Simulation summary

PBEsol on r²SCAN geometries gives an interstitial metal atom, Mn, in a-SiN:H with hydrogen concentration of 20 at.% (charge state +1, E_F at midgap, averaged over the lowest-energy site of each cell) (remark: not checked against measurements; the glass is a bond-switching model; charge or spin leaves the guest in some cells; an electronic state is unsure; the guest binds to a flaw of the glass in some cells; this method may prefer other sites) a solution energy (against bulk Mn) of 2.06 eV and a solution energy (against a free Mn atom) of -2.49 eV.

r²SCAN+rVV10 gives Sb substituting for Si at the coincidence CoSi2–bilayer graphene interface (Si-terminated CoSi2(111)) (one solute atom in 1.10 nm², cells matched 3:7 at the surfaces, in-plane twist 10.9°, graphene strains 0.1% and 0.1%) (remark: not checked against measurements; an idealized interface, with no sites tried inside the graphene) a free-surface segregation energy from a substitutional site in bulk CoSi2 (negative if bound) (solute on the CoSi2 fracture surface) of -2.30 eV.

HSE06-D3(BJ) on r²SCAN+rVV10 geometries gives a bilayer of boron phosphide on WSSe (Se-W-S from the bottom) in AbA Ca stacking (stacking written from the bottom layer up, anion sites capitalized, lattice mismatch fully accommodated by strain) (remark: not checked against measurements; sensitive to the layer spacing, which this method didn't relax) an energy relative to AbA Bc stacking of 50.79 meV per unit cell.

r2SCAN meta-GGA gives a free-standing wire, 0.98 nm across and running along [0001], of hexagonal Al3Ir in P63/mmc, hexagonal (Al28Ir10 per period, 38 atoms in total) (remark: partly reconstructed from the ideal cut; magnetic here, unlike the bulk, perhaps spuriously) a mean change in bond length on relaxing from the ideal cut of -0.3 % and a largest distance between nuclei across the wire of 8.4 Å.

r2SCAN meta-GGA predicts that titanium diffusing by the vacancy mechanism in hexagonal MoP (molybdenum phosphide) in P-6m2, hexagonal (Mo-substitutional, in a pair with V_Mo, rich limits at Δμ_i = 0 or zero vacancy formation energy, whichever is reached first, without other compounds) (remark: this method missed its lab check; a structure wasn't relaxed in its final electronic state; a saddle isn't fully relaxed; diffusion in real samples may be far faster) has an activation energy of diffusion with equilibrium vacancies (Mo-rich) of 6.27 eV and an activation energy of diffusion with equilibrium vacancies (P-rich) of 4.86 eV.

LAK on r²SCAN geometries gives an O atom (bonded to 4 In; 2.66 Å from the defect) at an O vacancy with one H 2.6 Å away (charge -1; as H on metal; the missing O was bonded to 3 In; the metals nearest to the vacant site are In at 1.9 Å, In at 2.2 Å, In at 2.3 Å, In at 2.9 Å and Zn at 3.2 Å) in a-InGaZnO (In:Ga:Zn = 10:1:1) (remark: such values missed their lab check; a learned potential made the glass; it may ionize in a larger cell; metals trap two of the electrons, and in HSE06 such forms are almost never as stable as charge +1) a quadrupole coupling C_Q of ¹⁷O of 3.62 MHz.

r²SCAN+rVV10 gives the reaction C2H5* + H* → C2H6(g) (recombinative desorption) at two top atoms that face each other across a trough (Al-C2H5 and Sb-H) on otherwise clean AlSb(110) surface (1.61 nm² simulation cell) a C-H distance at the transition state (a bond that the reaction forms) of 1.57 Å, a Al-C distance at the transition state (a bond that the reaction breaks) of 2.12 Å, a Sb-H distance at the transition state (a bond that the reaction breaks) of 1.98 Å and a lower bound on the transition state's imaginary frequency of 1111 cm-1.

harmonic transition-state theory on r²SCAN+rVV10//rev-vdW-DF2 predicts that the reaction SiF2CH3* → SiFCH3* + F* on Pt(111) (remark: the same calculation in rev-vdW-DF2 missed its lab check on barriers) has a log10 of the forward rate constant in s⁻¹ (200 °C) of -4.5, a log10 of the forward rate constant in s⁻¹ (300 °C) of -1.5, a log10 of the forward rate constant in s⁻¹ (400 °C) of 0.6 and a log10 of the backward rate constant in s⁻¹ (300 °C, per site at unit coverages) of 10.8.

rev-vdW-DF2 gives Zr-substituted Cu(111) (one host atom replaced in the top layer) a height of Zr above the clean surface's top atoms of 0.41 Å, a displacement of Zr from the lattice site of 0.41 Å, a distance from Zr to the nearest Cu of 2.63 Å, a Bader charge of Zr of 1.29 e and a largest displacement of a host atom of 0.05 Å.

rev-vdW-DF2//r²SCAN+rVV10 gives the reaction AsH2* + H* → AsH* + H2(g) (elimination from an adsorbed fragment; the group's H leaves with the other site's H) at two bonded surface atoms (Ge-AsH2 and Ge-H) on otherwise H-terminated Ge(110) (1.36 nm² simulation cell) (remark: not checked against measurements) a reaction energy (to the separated products, at the best site found) of 1.15 eV.

ωB97X-D3(BJ) predicts that the transition state of the gas-phase protolysis Pt(acac)2 + (CH3)3CNH2 → Pt((CH3)3CNH)(acac) + Hacac (singlet path; Hacac: acetylacetone (enol), acac: acetylacetonate) has a magnitude of the imaginary frequency of 70 cm-1, a Pt-H distance (additional bond between the two reactants) of 2.14 Å, a Pt-H Mayer bond order (additional bond between the two reactants) of 0.19 and a total Hirshfeld charge on the first reactant's atoms of 0.16 e.

r²SCAN+rVV10 gives interstitial Ti in rhombohedral Bi2Se3 in R-3m (remark: the spin is unsure; a lower state may be missing) a unpaired electrons (charge +4) of 0.0, a unpaired electrons (charge +3) of 1, a unpaired electrons (charge +2) of 2, a local moment on the Ti atom (charge +3, in its PAW sphere) of 0.85 μB and a local moment on the Ti atom (charge +2, in its PAW sphere) of 1.33 μB.

r²SCAN+rVV10 gives the reaction Si-O + H2S → Si-SH + H-O of one molecule with one Si-O bond in amorphous phosphosilicate with a 1:8 phosphorus-to-silicon atom ratio (represented by Si32P4O74) (single 1.63 Å bond picked for low TS energy, attacked Si 4-fold coordinated by O, leaving O 2-fold coordinated by Si, bond angle at that O 127°) (remark: the glass is a bond-switching model) a zero-point correction to the energy of the molecule beside the bond before it reacts (relative to the free gas and the empty glass) of 0.07 eV, a zero-point correction to the transition-state energy (relative to the free gas and the empty glass) of -0.01 eV and a zero-point correction to the reaction energy (from the free gas and the empty glass) of 0.14 eV.

DD-r²SCAN gives Zn on Ga's site next to a vacancy of As in zinc-blende GaAs in F-43m (in its lowest form at each charge) a lowest principal value of the elastic dipole (positive if it expands the crystal) (charge 0) of -11.2 eV, a middle principal value of the elastic dipole (positive if it expands the crystal) (charge 0) of -2.1 eV and a highest principal value of the elastic dipole (positive if it expands the crystal) (charge 0) of -0.7 eV.

LAK on r²SCAN+rVV10 geometries gives HfS2 (P-3m1) with Ta on 2.08% of the Hf sites (3.1×10²⁰ cm⁻³) (bulk layered crystal, periodic array of neutral dopants, at the undoped r2SCAN+rVV10 lattice, no spin-orbit coupling) (remark: not checked against measurements; its carriers are neither clearly free nor bound) a shift of the valence band edge on doping (aligned at the host's cores) of -0.007 eV, a spectral weight kept by the valence band edge of 100 %, a share of the valence band edge on Ta of 0.0 % and a spin splitting of the valence band edge (minority minus majority) of 0.001 eV.

r²SCAN ΔSCF predicts that an yttrium–hydrogen defect pair (Y_Al–H_i) in wurtzite aluminum nitride (charge -1, atom: Al with 1 H at 1.76 Å and 4 N at 1.88 to 1.96 Å, 1.8 Å from the defect) (remark: such values missed their lab check, which had only other elements) has a core-level Al 2p binding-energy shift (relative to the perfect crystal) of -0.81 eV, an initial-state part of the Al 2p shift (relative to the perfect crystal) of -0.72 eV and a final-state (screening) part of the Al 2p shift (relative to the perfect crystal) of -0.09 eV.